| Crystal | Symmetry | Functional | Bulk modulus K [GPa] |
|---|---|---|---|
| YScGeSiO₇ | P1, No. 1 | SevenNet-0+D3(BJ) (machine-learned potential) | 127 |
| In₃Ga₃Se₄Te₂ | Cm, No. 8 | PET-MAD-S 1.6+D3(BJ) (machine-learned potential) | 28 |
| Ga4AlAs5 | R3m | PET-OMat-S (machine-learned potential) | 61 |
| Cs₂Rb₃KBr₆ | Cmmm, No. 65 | r2SCAN | 17 |
| NaLiTaNbO₆ | R3, No. 146 | PBE | 103 |
| SnZnSe2 | R3m | PBE+D3(BJ) | 28 |
| Mo₂Co₂Ni | I4/mmm, No. 139 | PET-OMat-S (machine-learned potential) | 222 |
| HfVO₄ | P2₁/c, No. 14 | PET-OMat-S (machine-learned potential) | 211 |